DFT results

| compound | symmetry | case | theory | vacuum work function [eV] |
|---|---|---|---|---|
| Zr4AlGe | I422 | (201) surface | DFT (r2SCAN) | 3.6 |